{"formula": "Nb2Ti3Si4", "sg": "P2_1/c", "xc": "PET-OMAD-S (machine-learned potential)", "Hill shear modulus [GPa]": 103.2, "polycrystalline Young's modulus (Hill) [GPa]": 254.1, "Voigt-Reuss-Hill Poisson ratio ν_VRH": 0.232, "longitudinal wave speed c_L in a polycrystal [km s⁻¹]": 7.337, "transverse acoustic velocity v_T in polycrystalline form [km s⁻¹]": 4.337, "Debye temperature (elastic) [K]": 581.8}